DFT results

r2SCAN gives brittle cleavage parallel to the (0001) crystallographic plane of La2O3 (lanthanum sesquioxide) (P-3m1) (A-type structure, cut between atomic planes 1.79 Å apart, with O outermost on both sides) a cleavage stress σ at an opening of 1.4 Å (unrelaxed) of 4.81 GPa, a cleavage stress σ at an opening of 1.9 Å (unrelaxed) of 2.22 GPa, a cleavage stress σ at an opening of 2.6 Å (unrelaxed) of 0.72 GPa and a cleavage stress σ at an opening of 3.6 Å (unrelaxed) of 0.16 GPa.

PBE0-D3(BJ)//ωB97X-D3(BJ) predicts that the gas-phase ion-pair formation e⁻ + ReO2Me → Re(O)Me⁺ + O⁻ + e⁻ (remark: not checked against measurements; a ground state's spin is unsure) has a thermodynamic threshold energy at 0 K of 13.56 eV.

RPBE on rescaled r2SCAN geometries predicts that the bound H–vacancy pair, with the vacancy on the Si site, in NiSi (nickel monosilicide) (Pnma) (H adjacent to 3 Ni, relative to the defect-free crystal and gas-phase H2, pure Si as reservoir for the removed Si) (remark: not checked against measurements) has a solution energy without ZPE correction of 1.53 eV and an energy of solution corrected for zero-point vibrations using r2SCAN frequencies of 1.57 eV.

ωB97X-D3(BJ) predicts that gaseous InCl(PH3)⁻ (doublet, anion of: chloro(phosphine)indium) has a ZPE of 0.722 eV, a smallest harmonic wavenumber of 88 cm^-1 and an ω_max (harmonic) of 2478 cm^-1.

r2SCAN + T-matrix and Boltzmann transport gives an interstitial H atom in α-aluminum(III) oxide (defects of charge -1 at 1 × 10²⁰ cm⁻³, no scattering by free electrons or holes) (remark: this method missed its lab check on dopants that give free carriers; the defect's scattering is probably a little low) an average inverse relaxation time for phonon-defect scattering at 2 THz (force-constant change ΔK only) of 0.72 ns⁻¹, an average inverse relaxation time for phonon-defect scattering at 3 THz (force-constant change ΔK only) of 3.8 ns⁻¹, an average inverse relaxation time for phonon-defect scattering at 4 THz (force-constant change ΔK only) of 12 ns⁻¹, an average inverse relaxation time for phonon-defect scattering at 6 THz (force-constant change ΔK only) of 110 ns⁻¹, an average inverse relaxation time for phonon-defect scattering at 8 THz (force-constant change ΔK only) of 120 ns⁻¹ and an average inverse relaxation time for phonon-defect scattering at 12 THz (force-constant change ΔK only) of 140 ns⁻¹.

r2SCAN predicts that wurtzite AlN alloyed with Ca and Zr at 8.33% and 8.33% of the cation sites, respectively ((0001) film, -1% biaxial strain, one Al40Ca4Zr4N48 SQS, single-domain) (remark: not checked against measurements) has a piezoelectric constant e33 of 1.45 C/m2, a piezoelectric constant e31 of -0.68 C/m2, a piezoelectric constant e15 of -0.42 C/m2 and an e31,eff of a substrate-clamped thin film of -1.22 C/m2.

B3LYP-D4/C-PCM gives the aqueous cleavage of the Si-Si bond of SiF3-SiH3 (a cluster model of silicon) by water (3 further explicit waters, in pure water, associative path) (remark: this method missed its lab check) a Gibbs free energy at 25 °C of the upper point relative to the lower point (points taken from the ωB97M-V barrier) of 114.0 kJ/mol.

r2SCAN+rVV10 gives single Fe atom on freestanding pristine monolayer PtSe2 in the 1T phase (at the relaxed adatom position) (remark: the spin state depends on the k-mesh) a local magnetic moment on the Fe atom from Hirshfeld partitioning of 3.26 μB and a total magnetisation of 4 μB.

transition-state theory on r2SCAN+rVV10 gives the reaction Si-H + H2O → Si-OH + H2 of one molecule with one Si-H bond in a-SiCN:H (21 at.% H, Si46N32C26H28) (local environment of one typical 1.49 Å bond: 1 H, 1 N and 2 C around the attacked Si, 1 Si on the leaving H) (remark: not checked against measurements; the glass is a bond-switching model; other bonds change too; this glass's gap and easiest reactions may be those of defects; no tunnelling or back reaction) a log₁₀ of the elementary-step rate constant in s⁻¹ once the molecule has reached the bond, at 400 °C of 0.8, a log10 per-bond rate (s⁻¹, equilibrated with 1 bar of gas, 400 °C) of -5.0, a log₁₀ of the elementary-step rate constant in s⁻¹ once the molecule has reached the bond, at 900 °C of 6.0 and a log10 per-bond rate (s⁻¹, equilibrated with 1 bar of gas, 900 °C) of -0.6.

LAK + Landauer transport gives the L12-Al3Sc(111)/F (8.1 nm⁻²)/L12-Al3Sc(111) stack (bottom to top, close-packed rows parallel, leads twinned) (remark: the same calculation in r2SCAN missed its lab check on sharp joins of pure metals; an idealized interface; a lower structure may exist) an AR of 2.71 fΩ m², an average probability of electron reflection of 59.4 % and a Landauer conductance per unit area of 0.2192 ×10¹⁵ S/m².

LDA + Kubo-Greenwood on PBEsol geometries predicts that N atoms dispersed at random in the lattice interstices of TiSi2 (titanium disilicide) (Fddd) (6.2 defects per 100 lattice sites, static lattice, directionally averaged) (remark: not checked against measurements) has a residual electrical resistivity of 98.2 micro-ohm cm and a residual resistivity per unit defect concentration of 16 μΩ cm per % of sites.

HISS gives interstitial F in amorphous In-Ga-Zn oxide (In:Ga:Zn = 1:1:2) (at a site where it rests at charge -1 as a fluoride ion, with F bonded to Zn at 2.10 Å, In at 2.20 Å, In at 2.44 Å, Fermi level at the conduction band minimum, against ½F2) (remark: a learned potential made the glass; not checked against measurements; one site in one model) a formation energy in charge state -1 of -4.01 eV.